WBC [Pnma] was studied in r2SCAN, where its rigidity modulus equals 242.8 GPa and its modulus of elasticity equals 595 GPa. Within r2SCAN, CaGa₂P₂ [P6₃/mmc, #194] is found to have a rigidity modulus of 54 GPa and a modulus of elasticity of 129 GPa. Within r2SCAN+U, Li₃Mn(CO₃)₂(O₂) [P1̄, #2] is found to have a rigidity modulus of 26 GPa and a modulus of elasticity of 67 GPa. Within r2SCAN, MnCoP2 [Pmc21] is found to have a rigidity modulus of 127 GPa and a modulus of elasticity of 302 GPa. Within r2SCAN+D4, TiAg₂ [P3̄m1, #164] is found to have a rigidity modulus of 29 GPa and a modulus of elasticity of 80 GPa. Within r2SCAN, Ni₉Ge [R3̄m, #166] is found to have a rigidity modulus of 97 GPa and a modulus of elasticity of 254 GPa. Within r2SCAN+U, Cu₃TiO₄ [C2/m, #12] is found to have a rigidity modulus of 37 GPa and a modulus of elasticity of 100 GPa. Within r2SCAN+rVV10, TlH₃Br₄ [R3̄c, #167] is found to have a rigidity modulus of 6 GPa and a modulus of elasticity of 16 GPa. CoRu₂ [R3̄m, #166] was studied in r2SCAN, where its rigidity modulus equals 125 GPa and its modulus of elasticity equals 326 GPa. Within r2SCAN, TiMnH [P4/mmm, #123] is found to have a rigidity modulus of 93 GPa and a modulus of elasticity of 221 GPa. YTi₂O₅ [Pmn2₁, #31] was studied in r2SCAN+U, where its rigidity modulus equals 51 GPa and its modulus of elasticity equals 131 GPa. Within r2SCAN, V₄MnFe₃ [P4̄m2, #115] is found to have a rigidity modulus of 66 GPa and a modulus of elasticity of 173 GPa.